We ran PBEsol on Ga2CS [R3m] (remark: without LO-TO splitting) and found that its highest phonon wavenumber at q = 0 (without LO–TO splitting) is 638 cm⁻¹.

We ran PW91 on Fe5CoRhPd3 [P4mm] (remark: doubtful: it includes the strain energy of another functional's geometry) and found that its formation energy referenced to the P4/mmm phases of Fe5Co2Pd3 and Fe5Rh2Pd3 is -1.136 meV/atom.

When neutral Se on the W site (next to 3 S and 3 Se) in tungsten sulfide selenide (WSeS) [P-6m2] (periodic cell with 36 atoms) is calculated with PBE+D3(BJ) (remark: doubtful), the total magnetic moment per cell is 0.404 μB and the largest local magnetic moment (spin contribution) is 0.114 μB.

When a neutral Cu interstitial in half-Heusler ScPdSb [F-43m] (24-atom cell, from the pure elements) is calculated with r2SCAN, the defect formation energy is 1.46 eV.

When the (100) facet of B27 titanium monosilicide (film 6.5 angstroms in thickness) is calculated with LDA (remark: doubtful), the DOS near E_F (about ±0.2 eV) is 0.628 states/eV per atom.

We ran optB86b-vdW on a neutral H interstitial in InGaO3 [R32] (40-atom cell, from the pure elements) (remark: doubtful: it includes the strain energy of another functional's geometry) and found that its defect formation energy is 1.40 eV.

When YScGaN3 [Imm2] is calculated with PBEsol, the cell parameter a is 3.196 Å, the b lattice parameter is 4.663 Å, the length of lattice vector c is 9.493 Å, the density is 5.765 g/cm3, the average nearest-neighbor distance ⟨d_NN⟩ is 2.193 Å and the mean nearest-neighbour (NN) distance of gallium for a coordination number of 6 is 2.242 Å.

We ran PBEsol on SnGeSi [C2/m] and found that its cell parameter a is 13.72 Å, its b lattice parameter is 4.135 Å, its length of lattice vector c is 5.899 Å, its density is 4.804 g/cm3, its average nearest-neighbor distance ⟨d_NN⟩ is 2.470 Å and its β (conventional cell) is 115.0 deg.